{"compound": "Mo2O3", "space_group": "P21/m", "system": "(10-1) surface", "method": "r2SCAN", "E_vac − E_F [eV]": 4.13}
{"compound": "Ba₃Mo₂O₅Cl₂", "space_group": "I4/mmm, tetragonal", "method": "HSE06", "computed band-gap energy [eV]": 2.34}
{"compound": "TaCrC", "space_group": "R-3m, rhombohedral", "method": "r2SCAN", "density ρ [g/cm^3]": 10.88, "decomposition energy ΔE_d (compound minus competing phases) [meV atom⁻¹]": 178, "cohesive energy per atom [eV per atom]": 6.63, "N(E_F) [per eV per atom]": 0.20}
{"compound": "SrBeSi₅(021) surface", "space_group": "Cmc2₁, orthorhombic", "method": "r2SCAN", "surface energy per unit area [J/m^2]": 1.02}
{"compound": "Sr₄TaP", "space_group": "P-3m1, trigonal", "method": "r2SCAN", "density ρ [g/cm^3]": 3.56, "decomposition energy ΔE_d (compound minus competing phases) [meV atom⁻¹]": 71, "cohesive energy per atom [eV per atom]": 3.55, "N(E_F) [per eV per atom]": 0.50}
{"compound": "TiV₄NiGa₂", "space_group": "P-4m2, tetragonal", "method": "r2SCAN", "magnetization M [μ_B/atom]": 0.00}
{"compound": "SrSnNbN₃", "space_group": "P4/nmm, tetragonal", "method": "r2SCAN", "volume [Å3/atom]": 16.4}
{"compound": "Sr₃YRuO₆", "space_group": "R-3c, rhombohedral", "method": "r2SCAN", "volume [Å3/atom]": 14.3}
{"compound": "HgCd2O3", "space_group": "R-3m", "method": "r2SCAN", "formation energy per atom [eV per atom]": -0.98}
{"compound": "InWO3", "space_group": "I4mm", "method": "r2SCAN", "density ρ [g/cm^3]": 5.62, "decomposition energy ΔE_d (compound minus competing phases) [meV atom⁻¹]": 203, "cohesive energy per atom [eV per atom]": 5.46, "N(E_F) [per eV per atom]": 0.21}
{"compound": "CrIrSi2", "space_group": "P21/c", "method": "r2SCAN", "largest site-resolved magnetic moment [μ_B]": 2.11, "spontaneous magnetization [T]": 0.00, "absolute spin polarisation at the Fermi level [%]": 0.00, "energy change from FM to the most stable non-FM ordering [meV per magnetic atom]": -16}
{"compound": "FeRu4Si", "space_group": "P-6m2", "method": "r2SCAN", "G-modulus [GPa]": 132, "elastic modulus (E) [GPa]": 339}
{"compound": "Fe₆CoRhPt", "space_group": "P-3m1, trigonal", "method": "r2SCAN", "density ρ [g/cm^3]": 10.09, "decomposition energy ΔE_d (compound minus competing phases) [meV atom⁻¹]": 27, "cohesive energy per atom [eV per atom]": 5.05, "N(E_F) [per eV per atom]": 0.46}
{"compound": "Zn11Fe2O14", "space_group": "P2/m", "method": "r²SCAN+U", "bulk modulus [GPa]": 156}
{"compound": "Sr₃Sc₂O₆(111) surface", "space_group": "Cmcm, orthorhombic", "method": "r2SCAN", "ionization potential (IP) [eV]": 4.65}
{"compound": "RuV₂O₆", "space_group": "Pnnm, orthorhombic", "method": "r²SCAN+U", "formation energy per atom [eV per atom]": -2.05}
{"compound": "Sc2Zr3S5", "space_group": "P-6m2", "method": "r²SCAN+rVV10", "average discharge voltage to a 0.05 V cutoff vs. Li metal [V]": 0.26, "gravimetric Li capacity (0.05 V lower cut-off) [mAh/g]": 512, "volume change on Li uptake down to 0.05 V [%]": 95}
{"compound": "Sb2SiTe5", "space_group": "I4/mmm", "method": "r²SCAN+rVV10", "magnetization M [μ_B/atom]": 0.00}
{"compound": "Lu₂MgTaO₅N", "space_group": "P2₁, monoclinic", "method": "r²SCANh", "computed band-gap energy [eV]": 4.98}
{"compound": "Cr3C2", "space_group": "Cmcm", "method": "r2SCAN", "largest site-resolved magnetic moment [μ_B]": 1.16, "spontaneous magnetization [T]": 0.00, "absolute spin polarisation at the Fermi level [%]": 0.00, "energy change from FM to the most stable non-FM ordering [meV per magnetic atom]": -62.1}
{"compound": "Ni₃CrTh₈Si₂O₁₄", "space_group": "Amm2, orthorhombic", "method": "r2SCAN", "volume [Å3/atom]": 14.9}
{"compound": "Tl₂Cd₃Te₄", "space_group": "P-3m1, trigonal", "method": "r²SCAN+rVV10", "density ρ [g/cm^3]": 6.84, "decomposition energy ΔE_d (compound minus competing phases) [meV atom⁻¹]": 45, "cohesive energy per atom [eV per atom]": 2.49}
{"compound": "Mn₃Si", "space_group": "Pm-3m, cubic", "method": "r2SCAN", "density ρ [g/cm^3]": 6.51, "decomposition energy ΔE_d (compound minus competing phases) [meV atom⁻¹]": 51, "cohesive energy per atom [eV per atom]": 3.82, "N(E_F) [per eV per atom]": 0.45, "observed": "Mn3Si (high temperature form): density = 6.6 g/cm³ (pycnometry)"}
{"compound": "Ba₂Fe₃IrAs₄", "space_group": "Ibam, orthorhombic", "method": "r2SCAN", "bulk modulus [GPa]": 68}